When an intermediate of the gas-phase ligand exchange Ti(CH3)Cl3 + AlH3 → TiH(CH3)Cl2 + AlH2Cl (singlet, with both the old and the new bonds) is calculated with ωB97X-D3(BJ), the Ti–Cl distance (bond broken in the reaction) is 2.45 Å, the MBO of the Ti–Cl bond that breaks in the reaction is 0.58, the Al–H distance (bond broken in the reaction) is 1.70 Å, the MBO of the Al–H bond that breaks in the reaction is 0.42, the Ti-H internuclear distance for the bond formed in going from reactants to products is 1.80 Å and the titanium-hydrogen bond order from Mayer analysis for the bond that the reaction forms is 0.52.